Simulation summary

With PBEsol, we obtain for NbTaO₅ (space group Cm) an E − E(P2/m ordering) of -0.264 meV atom⁻¹.
Calculations on SnSi₃O₈ (space group C2/m) (chemically ordered, C2/m) with rigid-ion Morse (force field) yield an E − E(P2/m ordering) of -0.278 meV atom⁻¹.
With WC, we obtain for W₂NbTa (space group C2/m) (C2/m chemical order, 44% hetero-pairs) (remark: doubtful: it includes the strain energy of another functional's geometry) an E − E(P2/m ordering) of -1.842 meV atom⁻¹.
Calculations on Al₂InScN₄ (space group Cmmm) with PBEsol yield an E − E(P2/m ordering) of 117.5 meV atom⁻¹.
Calculations on MoW₂Nb (space group C2/m) (C2/m chemical order, 67% hetero-pairs) with revPBE (remark: doubtful: it includes the strain energy of another functional's geometry) yield an E − E(P2/m ordering) of -1.067 meV atom⁻¹.
Calculations on YSc2N3 (space group P-3m1) with r2SCAN yield an E − E(P2/m ordering) of -17.29 meV atom⁻¹.
Calculations on ZrHf₂C₃ (space group C2/m) with revTPSS (remark: doubtful: it includes the strain energy of another functional's geometry) yield an E − E(P2/m ordering) of -1.179 meV atom⁻¹.
With PBEsol, we obtain for InAlSc₂N₄ (space group Cmmm) an E − E(P2/m ordering) of -4.016 meV atom⁻¹.
With PBE, we obtain for SnGeTe2 (space group P2/m) (P4/mmm order) (remark: doubtful: it includes the strain energy of another functional's geometry) an E − E(P2/m ordering) of 17.47 meV atom⁻¹.
Calculations on AlGaY₂N₄ (space group Imma) (Imma chemical order, 62% hetero-pairs) with MACE-MPA-0+D3(BJ) (machine-learned potential) yield an E − E(P2/m ordering) of 64.48 meV atom⁻¹.
Calculations on MoW₃ (space group C2/m) (chemically ordered, R3̄m) with PBE (remark: doubtful: it includes the strain energy of another functional's geometry) yield an E − E(P2/m ordering) of -0.209 meV atom⁻¹.
With PBE, we obtain for PdLiPt₃ (space group P2₁/m) (remark: doubtful: it includes the strain energy of another functional's geometry) an E − E(P2/m ordering) of 19.04 meV atom⁻¹.
Calculations on Ta₂HfC₃ (space group C2/m) with optB88-vdW (remark: doubtful: it includes the strain energy of another functional's geometry) yield an E − E(P2/m ordering) of -8.426 meV atom⁻¹.
With PBE, we obtain for Sn2GeSiO8 (space group C2/m) (remark: doubtful: it includes the strain energy of another functional's geometry) an E − E(P2/m ordering) of -13.75 meV atom⁻¹.
Calculations on VHf₂C₃ (space group C2/m) with rSCAN (remark: doubtful: it includes the strain energy of another functional's geometry) yield an E − E(P2/m ordering) of -47.21 meV atom⁻¹.
With SevenNet-0+D3(BJ) (machine-learned potential), we obtain for Zn₂MgO₃ (space group P2₁/m) an E − E(P2/m ordering) of 1.092 meV atom⁻¹.